* rhombohedral caesium hexafluoroosmate(V) (R-3): SevenNet-0 (machine-learned potential) (remark: without LO-TO splitting) highest zone-center phonon frequency 610 cm⁻¹
* tetragonal Ta2Mo3IrAl2 (P4mm): PBEsol (remark: without LO-TO splitting) highest zone-center phonon frequency 341 cm⁻¹
* orthorhombic RbLi2F3 (Immm): LDA (remark: without LO-TO splitting) highest zone-center phonon frequency 525 cm⁻¹
* CoInSi (P21/m): r2SCAN (remark: without LO-TO splitting) highest zone-center phonon frequency 402 cm⁻¹
* cubic ZrPd2In (Fm-3m): HSE06 (remark: without LO-TO splitting) highest zone-center phonon frequency 167 cm⁻¹
* AuIn3As2Te2 (P-4m2), +6.75% shear strain between [110] and [001]: r2SCAN (remark: without LO-TO splitting) highest zone-center phonon frequency 210 cm⁻¹
* Sc2MnNiAu8 (I4/mmm): PET-OMat-S (machine-learned potential) (remark: without LO-TO splitting) highest zone-center phonon frequency 240 cm⁻¹
* orthorhombic RuMoCN (Amm2): PET-OMat-S (machine-learned potential) (remark: without LO-TO splitting) highest zone-center phonon frequency 668 cm⁻¹